DFT results

At the rev-vdW-DF2 level, the band of the bend of SiH bonded to Ge and two Si (2 modes per cell) at the reacting site after the step SiH4(g) → SiH3* + H* (at the two atoms of one dimer (bare Si and bare Ge)) on Si(001)-(2×1) slab with the remaining surface sites passivated by hydrogen (2.4 nm² cell) (remark: not checked against measurements; the product may have lower forms) shows an out-of-plane IR intensity per cell of 0.5 km/mol.